DFT results

Formula, System, Method, "Nearest-neighbour Er–F distance, charge state +1 [Å]", Displacement of Er from the lattice site in charge state +1 [Å], "Nearest-neighbour Er–F distance, charge state 0 [Å]", Displacement of Er from the lattice site in charge state 0 [Å]
rhombohedral aluminum fluoride, Er-on-Al substitution, DD-RSH-CAM, 2.08, 0.10, 2.09, 0.00